Calculated properties

[PBEsol+D3] F₄KRb [Cmmm] (remark: doubtful: it includes the strain energy of another functional's geometry): enthalpy of mixing ΔH_mix from the I4/mmm end members RbF₂ and KF₂ = 7.294 meV atom⁻¹